r2SCAN ΔSCF on r2SCAN+rVV10 geometries predicts that a surface O atom (bonded to H and Si, and to Al of the adsorbate; 3.4 Å below the adsorbate-free surface's top heavy atom) beside intact adsorbed AlMe2Cl on (101)-oriented α-cristobalite SiO2 with surface concentrations of 2.4 × 10¹⁴ OSi(CH3)3/cm² and 2.4 × 10¹⁴ OH/cm² (coverage 0.61 per nm²) (remark: its lab check passed, but had no case like this; one of several forms of this termination) has an O 1s binding energy (referenced to the vacuum level of the adsorbate-free surface, calibrated to one measured line) of 539.19 eV, a ΔEB(O 1s) relative to the substrate line of 1.92 eV, an O 1s initial-state shift vs. the substrate line of 1.71 eV and a final-state (screening) contribution to the O 1s binding energy shift from the substrate line of 0.21 eV.